DFT-r2SCAN run on Zn0.75Cd0.25GeP2 (space group #122), substitutionally disordered alloy finished: mean separation between nearest-neighbor cadmium and phosphorus atoms = 2.51 Å, mean separation between nearest-neighbor zinc and phosphorus atoms = 2.38 Å